{"formula": "MgCdHg₂Se₄", "sg": "R3m, rhombohedral", "xc": "PBEsol", "remark": "without LO-TO splitting", "ω_max(Γ) [cm⁻¹]": 284}